Calculated properties

PBE+D3(BJ) run on BiSbTe3 (P21/m), +1% biaxial strain in the (001) plane finished: lattice constant a = 7.558 Å, lattice constant b = 4.353 Å, lattice constant c = 10.37 Å, density = 7.148 g/cm³, mean distance to the nearest neighbour = 3.030 Å, shortest distance from Te to its first shell of neighbours = 2.946 Å
DFT-PBEsol run on HgCdS₂ (No. 115), uniaxial strain ε = -2% along [110] finished: lattice constant a = 4.127 Å, lattice constant c = 5.894 Å, density = 6.242 g/cm³, mean distance to the nearest neighbour = 2.530 Å, shortest distance from Cd to its first shell of neighbours = 2.525 Å, longest distance from Cd to its first shell of neighbours = 2.525 Å